Computed values

Co1 F4 Rb1 [P4/mbm, no. 127] by r²SCAN → maximum local magnetic moment 3.02 μB, magnetisation μ0M 0.00 T, energy by which FM order is favored over the best competing order -100 meV per magnetic atom